| Crystal | Space group | System | Method | Remark | Result |
|---|---|---|---|---|---|
| Pb₃Zr₂TiO₉ | #8 | Bi incorporated on the Zr sublattice, 1 out of 6 | r2SCAN meta-GGA | - | total magnetic moment per cell 1 μ_B; maximum spin magnetic moment on a single atom 0.173 μ_B |
| (112̄0) Ca₄MgTe₅ surface | #166 | 4.4 Å thin film | DFT-LDA | doubtful: it includes the strain energy of another functional's geometry | surface energy 0.58 J m-2 |
| La2ScRh4P3 | P-4m2 | neutral Sc-on-Rh antisite (site 1 of 3), 30-atom cell | r2SCAN+D3(BJ) | - | N(E) within ~0.4 eV of EF 0.503 states/eV per atom |
| ZnAs₂F₁₂ | #2 | nanosheet, 2-layer | r2SCAN+D3(BJ) | - | valence band maximum below the vacuum level 11.17 eV |
| ZrPtSe₂Te₂ | #156 | P incorporated on the Se sublattice (next to 3 Zr), 1 out of 8 | HSE06+D3(BJ) | - | energy of substitution 1.29 eV |
| hcp Al | P63/mmc | Ga substituting for Al, 1 in 48 | HSE06 hybrid DFT | - | energy of substitution 0.14 eV |
| AuAg₂In | #139 | - | GGA-PBEsol | - | N(E) within ~0.2 eV of EF 0.300 states/eV per atom; avg. Fermi velocity vF 11.40 10⁵ m/s; polycrystalline shear modulus in the Voigt-Reuss-Hill approximation 26.95 GPa; VRH Young's modulus 75.01 GPa; elastic stiffness constant C11 135.8 GPa; elastic stiffness constant C12 114.9 GPa |
| In7GaSe8 | R3m | sheet, 2 layers | rMS-RPBEl | doubtful | valence band maximum below the vacuum level 5.62 eV |
| (111) WMo surface | #227 | 10.9 Å thin film | r2SCAN meta-GGA | - | average nearest-neighbor distance 2.600 Å; film thickness measured between the outermost atomic centers 9.492 Å; shortest interatomic distance d_min 2.474 Å |
| CoRh₂Te₄ | - | (001) thin film, roughly 12 angstroms thick, using the ordered phase's crystallographic axes | r2SCAN meta-GGA | - | N(E) within ~0.2 eV of EF 0.570 states/eV per atom; spin polarization near the Fermi level 0.44 %; maximum spin magnetic moment on a single atom 1.347 μ_B |
| (100) YNi₂Al₂ surface | #139 | 6.0 Å thin film | HSE06 hybrid DFT | - | computed bandgap energy 0.00 eV |
| (001) EuCrO₃ surface | #62 | 8.0 Å thin film | GGA-PBEsol | not the ground state; doubtful: a label or description may not fit the structure that was computed | E_vac − EF 4.27 eV |
| RbNbOBr₄ | #5 | Ba incorporated on the Rb sublattice, 1 out of 4 | r2SCAN+rVV10 | - | energy of substitution -2.13 eV |
| MgLa₂GeO₆ | #148 | H incorporated on the O sublattice, 1 out of 18 | r2SCAN meta-GGA | - | length of lattice vector a 5.540 Å; unit-cell edge length c 13.46 Å; average nearest-neighbor distance at the 2-coordinate dopant site 2.029 Å; change in average atomic volume 1.326 % |
| Mg₃Pt₂Sn₂ | #194 | - | HSE06 hybrid DFT | - | N(E) within ~0.4 eV of EF 0.265 states/eV per atom |
| HfTa5Ir10 | P2/m | - | DFT-LDA | doubtful: it includes the strain energy of another functional's geometry | enthalpy of mixing ΔH_mix from the Pbam end members Hf₃Ir₅ and Ta₃Ir₅ 18.39 meV per atom |
| Y₂Zn₆Ge₃ | #189 | - | HSE06 hybrid DFT | doubtful: it includes the strain energy of another functional's geometry | ΔHf -0.43 eV atom⁻¹ |
| Hf2TaAu | P4/mmm | (110) surface, 11.8 Å film | SG4 | - | computed bandgap energy 0.00 eV |
| (110) Ba₂Ta₂O₇ surface | #12 | 12.4 Å thin film | DFT-LDA | - | valence band maximum below the vacuum level 6.35 eV |
| Hf3S4Te2 | P3m1 | Zr substituting for Hf (site 2 of 3), 1 in 12 | DFT-LDA | doubtful: it includes the strain energy of another functional's geometry | energy of substitution 0.01 eV |
| Cu₃VS₄ | #121 | Ti incorporated on the vanadium sublattice, 1 out of 4 | BLYP | doubtful: it includes the strain energy of another functional's geometry | energy of substitution -0.97 eV |
| Ni₂AgIn₃ | #65 | Zn incorporated on the Ag sublattice, 1 out of 6 | HSE06 hybrid DFT | - | N(E) within ~0.4 eV of EF 0.317 states/eV per atom |
| WReSe₃S | - | nanosheet | GGA-PBEsol | - | N(E) within ~0.4 eV of EF 0.370 states/eV per atom |
| Pb₂CdSSe₂ | #44 | neutral native Cd interstitial, relative to the pure elements, supercell of 30 atoms | DFT-LDA | doubtful: it includes the strain energy of another functional's geometry | E_form 1.11 eV |